Calculated properties

At the PBE+U level, CsBiFe2O5 in #13 shows a magnetization M of 0.00 μ_B/atom.
At the r2SCAN+rVV10 level, Gd2NiSiI in #186 (remark: the magnetic order is undecided) shows a magnetization M of 3.00 μ_B/atom.